Q: What does TASK give for the (110) facet of tetragonal AgBO2 [I-42d] (t_film = 4.9 Å)?
A: The E_vac − E_CBM is 2.41 eV.